Calculations on Cd₄SSeTe₂ (Pm) (at 2 GPa) with HSE06@PBE yield a computed band gap of 0.83 eV. With PBE0@PBE, we obtain for ZnPbO₂ (P4mm) (at 3 GPa) a computed band gap of 3.15 eV. With PBE, we obtain for BeZn₃Te₄ (Pm) a computed band gap of 1.56 eV. Calculations on InAlAsP (Pmm2) (+2% uniaxial strain along [100], other dimensions held) with GW (G0W0 from PBE) yield a computed band gap of 1.45 eV. With HSE06@PBE, we obtain for InNbC₂ (P6₃mc) a computed band gap of 1.23 eV. With r2SCAN, we obtain for PbHg₅S₆ (Pm) a computed band gap of 0.47 eV. With PBE, we obtain for SrCaO₂ (P6̄m2) (+1% uniaxial strain along [1-100]) a computed band gap of 3.10 eV. With SCAN, we obtain for CuInSn₂P₄ (I4̄) (+1.2% uniaxial strain along [001]) a computed band gap of 0.43 eV.